When ordered W-for-Mo substitution (1 per 16 Mo sites) in molybdenum (Mo) (space group Im-3m, no. 229) (neutral Mo15W supercell, space group Pm-3m, uniaxial tension along [100], transverse stresses relaxed) is calculated with r2SCAN meta-GGA, the ε_trans (⊥ load, ⊥ [010]) at ε_axial = +15% is -4.1 %.
We ran r²SCAN+rVV10 on the reaction Se-Se + CH3OH → Se-OCH3 + H-Se of one molecule with one Se-Se bond in amorphous phase of GeSe2 (representative site, Se–Se bond 2.35 Å, attacked Se bound to 1 Se and 1 Ge, leaving Se bound to 1 Se and 1 Ge at 97° to the bond) (remark: not checked against measurements; a learned potential made the glass; includes a lasting rearrangement of the glass) and found that its energy of the pre-reaction complex relative to the gas-phase molecule and the bare glass is -0.44 eV.
We ran LDA on r²SCAN+rVV10 geometries on the 180° DW parallel to (11-20) in R3c LiNbO3 (the Y wall) (remark: not checked against measurements) and found that its domain-wall energy is 124.1 mJ/m² and its domain-wall motion barrier per unit wall area is 34.4 mJ/m².
We ran HSE06 ΔSCF on a Si atom (bonded to 3 O at 1.58 to 1.62 Å and 1 Cl at 2.00 Å; bonded to the added Cl; 4.2 Å into the amorphous SiO2 from the interface) at a Si dangling bond (backed by three O) with added Cl (charge 0; 4.6 Å into the amorphous SiO2 from the interface) in a stack of SiO2-capped Si0.75Ge0.25(110) pseudomorphically strained to silicon (remark: atoms' shifts narrowly missed their lab check; one small model of the interface; the frozen core made Si's shifts 12% too large in test molecules) and found that its Si 2p core-level shift (CLS) referenced to the same atom in the defect-free cell is 0.55 eV.